| compound | system | method | remark | result |
|---|---|---|---|---|
| fluorinated rutile SnO2(110), with 9.3 F per nm² | reaction Sn* + 4 F* + 4 HI(g) → Sn vacancy + SnI4(g) + 4 HF(g) at a top Sn atom (originally bonded to 5 O and 1 F), 1.29 nm² cell | r²SCAN+rVV10 | this method missed its lab check on which materials etch; sensitive to the slab's thickness | overall reaction energy, normalised to the number of atoms removed 3.43 eV |
| free-standing ZrO2 slab (parent phase: polar orthorhombic Pca21, orientation: (001), cation layers: 6) | polar axis [001], 1×2 slab with 2 OH⁻ added to the positively poled face and 2 H⁺ to the negatively poled face, 2 Zr replaced by Dy and 1 O removed per 53 Å² cell, Dy in the outermost cation layer of the positively poled face | r²SCAN+rVV10 | not checked against measurements; includes a lasting rearrangement of the host | average bond-vector distortion on doping, cation layer 1 counted from the P⁺ face 0.74 Å; average bond-vector distortion on doping, cation layer 2 counted from the P⁺ face 0.27 Å; average bond-vector distortion on doping, cation layer 3 counted from the P⁺ face 0.09 Å; average bond-vector distortion on doping, cation layer 4 counted from the P⁺ face 0.03 Å; average bond-vector distortion on doping, cation layer 5 counted from the P⁺ face 0.02 Å; average bond-vector distortion on doping, cation layer 6 counted from the P⁺ face 0.01 Å |